DFT results

ωB97M-V/SMD//B3LYP-D4 with no outer waters gives the aqueous conversion of [Zn(C4H4O6)(H2O)5] (octahedral, singlet, ligand bound by 1 carboxyl O, protonated at alcohol O ×2) to [Zn(C4H4O6)(H2O)4] (octahedral, singlet, ligand bound by 2 carboxyl O, protonated at alcohol O ×2) (balanced by liquid water; ligand, in any protonation state: L-tartrate) (remark: not checked against measurements) a standard Gibbs free energy change at 25 °C of 1.0 kJ/mol.
ωB97M-V/SMD//B3LYP-D4 with 12 explicit outer waters and a learned potential's vibrations gives the aqueous conversion of [Fe(NH3)5(H2O)]³⁺ (octahedral, doublet) to [Fe(NH3)5(H2O)]³⁺ (octahedral, sextet) (remark: not checked against measurements; unsure by about 10 kJ/mol) a standard Gibbs free energy change at 25 °C of 29.0 kJ/mol.
LC-ωPBE-D3(BJ)/SMD//B3LYP-D4 with no outer waters predicts that the aqueous conversion of [Ca(NH2OH)(H2O)7]²⁺ (square antiprismatic, singlet, ligand bound by 1 O on N, protonated at amine N) to [Ca(NH2OH)(H2O)8]²⁺ (tricapped trigonal prismatic, singlet, ligand bound by 1 amine N, protonated at O on N) (balanced by liquid water; ligand, in any protonation state: hydroxylamine) (remark: not checked against measurements) has a standard Gibbs free energy change at 25 °C of 19.2 kJ/mol.
PBE0-D3(BJ)/SMD//B3LYP-D4 with no outer waters gives the aqueous conversion of [Ti(C2H7O7P2)(OH)(H2O)3]²⁺ (octahedral, singlet, ligand bound by 2 phosphoryl O, protonated at alcohol O and phosphoryl O ×3) to [Ti(C2H8O7P2)(OH)2(H2O)2]²⁺ (octahedral, singlet, ligand bound by 2 phosphoryl O, protonated at alcohol O and phosphoryl O ×4) (balanced by liquid water; ligand, in any protonation state: 1-hydroxyethane-1,1-diphosphonate) (remark: not checked against measurements) a standard Gibbs free energy change at 25 °C of 11.4 kJ/mol.
LC-ωPBE-D3(BJ)/SMD//B3LYP-D4 with no outer waters gives the aqueous conversion of [NbO(C6H5O2)(OH)2(H2O)] (distorted octahedral, singlet, ligand bound by 1 phenolic O and 1 phenolic OH, protonated at coordinated phenolic O) to [Nb(C6H4O2)(OH)3(H2O)] (octahedral, singlet, ligand bound by 2 phenolic O) (balanced by liquid water; ligand, in any protonation state: catecholate) (remark: not checked against measurements) a standard Gibbs free energy change at 25 °C of -5.6 kJ/mol.
ωB97M-V/SMD//B3LYP-D4 with no outer waters gives the aqueous conversion of [Mn(NH3)(OH)(H2O)4]⁺ (octahedral, sextet) to [Mn(NH3)(OH)(H2O)2]⁺ (tetrahedral, sextet) (balanced by liquid water) (remark: not checked against measurements) a standard Gibbs free energy change at 25 °C of 12.0 kJ/mol.
PBE0-D3(BJ)/SMD//B3LYP-D4 with no outer waters predicts that the [HfCl₂(OH)₃(H₂O)]⁻(aq) → [HfCl₂(OH)₃]⁻(aq) step (octahedral → TBP, both in the singlet state) (balanced by liquid water) (remark: not checked against measurements) has a standard Gibbs free energy change at 25 °C of 13.2 kJ/mol.
PBE0-D3(BJ)/SMD//B3LYP-D4 with no outer waters gives the aqueous conversion of [WO2(C6H4O2)(OH)(H2O)]⁻ (distorted octahedral, singlet, ligand bound by 2 phenolic O) to [WO2(C6H4O2)(OH)]⁻ (trigonal bipyramidal, singlet, ligand bound by 2 phenolic O) (balanced by liquid water; ligand, in any protonation state: catecholate) (remark: not checked against measurements) a standard Gibbs free energy change at 25 °C of -8.3 kJ/mol.
PBE0-D3(BJ)/SMD//B3LYP-D4 with no outer waters predicts that the aqueous conversion of [Sn(NH3)(H2O)5]²⁺ (distorted pentagonal pyramidal, singlet) to [Sn(NH3)(H2O)4]²⁺ (square pyramidal, singlet) (balanced by liquid water) (remark: not checked against measurements) has a standard Gibbs free energy change at 25 °C of -6.2 kJ/mol.
PBE0-D3(BJ)/SMD//B3LYP-D4 with no outer waters predicts that the aqueous conversion of [HfCl(OH)2(H2O)4]⁺ (pentagonal bipyramidal, singlet) to [HfCl(OH)2(H2O)5]⁺ (dodecahedral, singlet) (balanced by liquid water) (remark: not checked against measurements) has a standard Gibbs free energy change at 25 °C of 21.7 kJ/mol.
LC-ωPBE-D3(BJ)/SMD//B3LYP-D4 with no outer waters predicts that the aqueous conversion of [Bi(C2H6O7P2)(H2O)6]⁺ (dodecahedral, singlet, ligand bound by 2 phosphoryl O, protonated at alcohol O and phosphoryl O ×2) to [Bi(C2H6O7P2)(H2O)5]⁺ (pentagonal bipyramidal, singlet, ligand bound by 2 phosphoryl O, protonated at alcohol O and phosphoryl O ×2) (balanced by liquid water; ligand, in any protonation state: 1-hydroxyethane-1,1-diphosphonate) (remark: not checked against measurements) has a standard Gibbs free energy change at 25 °C of -12.4 kJ/mol.
ωB97M-V/SMD//B3LYP-D4 with no outer waters gives the aqueous conversion of [YF(OH)(H2O)6]⁺ (dodecahedral, singlet) to [YF(OH)(H2O)4]⁺ (octahedral, singlet) (balanced by liquid water) (remark: not checked against measurements) a standard Gibbs free energy change at 25 °C of 0.6 kJ/mol.